DFT results

C₆H₂F₄O₂ (#14), +2% biaxial strain in the (010) plane
functional: HSE06+D3(BJ)
remark: doubtful
hole mass (harmonic mean over directions): 3.139 m_e

MnGe4Se5 (Immm)
functional: DFT (r2SCAN)
remark: doubtful: the gap is so narrow that the bands may be inverted
hole mass (harmonic mean over directions): 0.063 m_e

C6 Fe1 Ge2 P6 (#162)
functional: DFT-LDA
remark: doubtful
hole mass (harmonic mean over directions): 1.175 m_e

Be1 Hg3 S4 (#215), at 2 GPa
functional: rSCAN
hole mass (harmonic mean over directions): 0.854 m_e
median energy of the optical transitions: 4.954 eV

Pb2GeO4 (I4/mmm), at 16 GPa
functional: mTASK
hole mass (harmonic mean over directions): 0.599 m_e

SiGeO4 (I-4)
functional: GLLB-SC
remark: doubtful
hole mass (harmonic mean over directions): 5.792 m_e

Lu1 Se4 Ta1 (#13)
functional: DFT (r2SCAN)
hole mass (harmonic mean over directions): 0.339 m_e
median energy of the optical transitions: 3.374 eV

Cs2SnCl2At2 (I4/mmm), at 2 GPa
functional: DFT (r2SCAN)
hole mass (harmonic mean over directions): 0.233 m_e

In1 O6 Sc1 Y2 (#148)
functional: mBJ
hole mass (harmonic mean over directions): 1.619 m_e

K2PdHg2Cl8 (C2/m), +1.5% biaxial strain in the (100) plane
functional: GLLB-SC
remark: doubtful
hole mass (harmonic mean over directions): 3.523 m_e

Cd4 S1 Se1 Te2 (#39)
functional: optPBE-vdW
hole mass (harmonic mean over directions): 0.161 m_e
shear modulus (Hill average): 13.29 GPa
Young's modulus (Hill average): 35.98 GPa
Poisson's ratio (Hill average): 0.353
longitudinal speed of sound in a polycrystal: 3.338 km/s

Ag3 F7 Zn2 (#139), at 4 GPa
functional: DFT (PBEsol)
hole mass (harmonic mean over directions): 3.334 m_e

Al4 As2 Ga1 Sb3 (#119), -1% biaxial strain in the (001) plane
functional: AK13
hole mass (harmonic mean over directions): 0.264 m_e

C₁₈H₁₄N₂S₄ (#14), -0.5% biaxial strain in the (100) plane
functional: rVV10
remark: doubtful
hole mass (harmonic mean over directions): 3.819 m_e

B1 Ca1 N1 O5 (#152)
functional: LAK
hole mass (harmonic mean over directions): 1.470 m_e

R-niobia (#12)
functional: rVV10
remark: doubtful
hole mass (harmonic mean over directions): 1.951 m_e